When a (10-10) film of Mg3Y3Zn2Al (about 13 Å thick (on the ordered crystal's own axes), with Gd for the outermost Y) is calculated with HSE (remark: doubtful: the cells may differ in a second way, such as a distortion that only some of them made, so their differences needn't come from the stated change), the work function φ is 3.44 eV.
When Sc substituting for Ti in TiS2 (space group I41/amd) (1 in 8) is calculated with MACE-MPA-0 (machine-learned potential), the substitution energy is -0.65 eV.
When AlNiMnNb (space group F-43m) is calculated with HSE, the mean density of states in a window of roughly ±0.4 eV centred on E_F is 0.535 states/eV per atom.
When Cu6SrBaO8 (space group Immm) is calculated with HSE (remark: doubtful: it includes the strain energy of another functional's geometry), the formation enthalpy is -1.27 eV/atom.